Calculated properties

AlGaSrTe4 (P4/nbm), 300 K
functional: r²SCAN+rVV10
median mean free path of heat carriers: 36 nm
median velocity of the phonons responsible for heat conduction: 1.8 km s⁻¹
median phonon lifetime (heat-carrying modes): 18 ps

La3SbN2 (Pmmn)
functional: HSE06+SOC
S_undoped(300 K) with DOS scattering: -187 μV/K
S_undoped(600 K) with DOS scattering: -76 μV/K
S_undoped(900 K) with DOS scattering: -30 μV/K

TiPO4F (C2/c), 600 K
functional: r2SCAN
median mean free path of heat carriers: 6.8 nm
median velocity of the phonons responsible for heat conduction: 3.7 km s⁻¹
median phonon lifetime (heat-carrying modes): 1.9 ps

Ag2FeGeSe4 (Pmn21), at 300 K
functional: r2SCAN
lattice thermal conductivity along the a axis: 1.1 W m⁻¹ K⁻¹
lattice thermal conductivity κ_l in the b direction: 0.73 W m⁻¹ K⁻¹
κ_L,c: 0.99 W m⁻¹ K⁻¹